We ran RPBE ΔSCF on r²SCAN+rVV10 geometries on a Cl atom (in Cl2Ti; bonded to Ti; one of 2 alike) of the adsorbed product of the step TiCl3* → TiCl2* + Cl* (earlier: TiCl4 dissociates at its bond to Cl) on bare Pt(111) (coverage 0.94 per nm²) (remark: its lab check passed, but had no case like this; the program warned about the relaxation's electronic state; the product may have lower forms) and found that its Cl 2p3/2 BE (vs. E_F, one-point calibration to experiment) is 197.95 eV. When a Cl atom (bonded to P; one of 3 alike) of intact adsorbed PCl3 on ruthenium (0001) bearing a complete H adlayer in the fcc positions (coverage = 0.99/nm2) is calculated with RPBE ΔSCF on r²SCAN+rVV10 geometries (remark: its lab check passed, but had no case like this), the Cl 2p3/2 BE (vs. E_F, one-point calibration to experiment) is 199.31 eV.